compound, system, theory, DOS near E_F (about ±0.2 eV) [states/eV per atom]
Ca2Sn2AsP, "(110) film, approx. thickness 12 Å, Sr instead of the outermost Ca", LDA, 0.291